Calculated properties

Sr2FeO3F (P4/nmm), +0.5% biaxial strain in the (001) plane
functional: PBE
remark: doubtful
DOS within ~0.4 eV of E<sub>F</sub>: 0.264 states/eV per atom
spin polarisation of the electronic states near the Fermi level: -60.98 %
elastic strain energy: 0.094 meV atom⁻¹

TaTiN<sub>2</sub> (P-6, no. 174), on the lattice of TaVN2
functional: PBE+rVV10L
DOS within ~0.4 eV of E<sub>F</sub>: 0.349 states/eV per atom

Nb<sub>5</sub>C<sub>6</sub> (P6<sub>3</sub>/mcm, no. 193), on the lattice of Nb5N6
functional: optB88-vdW
DOS within ~0.4 eV of E<sub>F</sub>: 0.386 states/eV per atom

Ag<sub>3</sub>In (Cm, no. 8)
functional: PBEsol
DOS within ~0.4 eV of E<sub>F</sub>: 0.286 states/eV per atom